Calculations on Li3Sr3Ni4N4 (Immm, #71) with DFT-r2SCAN (remark: the magnetic order is undecided) yield a maximum local magnetic moment of 0.26 Bohr magnetons, a saturation magnetisation μ_0M_s of 0.00 T, a Fermi-level spin polarization magnitude of 0.0 % and an energy by which FM order is favored over the best competing order of -3 meV per magnetic atom.
Calculations on K3NiSiO5 (Cmc2_1, #36) with DFT-r2SCAN (remark: the magnetic order is undecided) yield a maximum local magnetic moment of 0.65 Bohr magnetons, a saturation magnetisation μ_0M_s of 0.07 T and an energy by which FM order is favored over the best competing order of 0.0 meV per magnetic atom.
Calculations on MnSn2O6 (P42/mnm) with DFT-PBE yield a maximum local magnetic moment of 2.45 Bohr magnetons, a saturation magnetisation μ_0M_s of 0.34 T and an energy by which FM order is favored over the best competing order of 0.0 meV per magnetic atom.
Calculations on Th3Mn2Co2Si4 (I4mm) with DFT-r2SCAN yield a maximum local magnetic moment of 3.46 Bohr magnetons, a saturation magnetisation μ_0M_s of 0.15 T, a Fermi-level spin polarization magnitude of 11 % and an energy by which FM order is favored over the best competing order of -48 meV per magnetic atom.
With DFT-PBE, we obtain for CeCoSi (P4/nmm) a maximum local magnetic moment of 0.64 Bohr magnetons, a saturation magnetisation μ_0M_s of 0.26 T, a Fermi-level spin polarization magnitude of 88 % and an energy by which FM order is favored over the best competing order of 1 meV per magnetic atom.
Calculations on (NH4)2RuCl6 (I4/mmm, #139) with r²SCAN+rVV10 yield a maximum local magnetic moment of 1.33 Bohr magnetons and a saturation magnetisation μ_0M_s of 0.00 T.
With r²SCAN+rVV10, we obtain for 2H-tantalum ditelluride a maximum local magnetic moment of 0.40 Bohr magnetons and a Fermi-level spin polarization magnitude of 16 %.
Calculations on KMnO2 (Pmma, #51) with r²SCAN+U+rVV10 yield a maximum local magnetic moment of 3.33 Bohr magnetons, a saturation magnetisation μ_0M_s of 0.00 T and an energy by which FM order is favored over the best competing order of -50.1 meV per magnetic atom.
With DFT-r2SCAN, we obtain for CrMn3B2 (Fmm2, #42) a maximum local magnetic moment of 2.18 Bohr magnetons, a saturation magnetisation μ_0M_s of 0.27 T and a Fermi-level spin polarization magnitude of 69 %.
With r²SCAN+rVV10, we obtain for LaAlCrS4 (I4/mcm, #140) a maximum local magnetic moment of 3.40 Bohr magnetons, a saturation magnetisation μ_0M_s of 0.00 T and an energy by which FM order is favored over the best competing order of -13 meV per magnetic atom.
With r²SCAN+rVV10, we obtain for EuB2S4 (I422) a maximum local magnetic moment of 6.86 Bohr magnetons, a saturation magnetisation μ_0M_s of 0.63 T and an energy by which FM order is favored over the best competing order of 2 meV per magnetic atom.
Calculations on LiMnScF7 (Cc, #9) with r²SCAN+U (remark: the magnetic order is undecided) yield a maximum local magnetic moment of 3.29 Bohr magnetons, a saturation magnetisation μ_0M_s of 0.39 T and an energy by which FM order is favored over the best competing order of 0.0 meV per magnetic atom.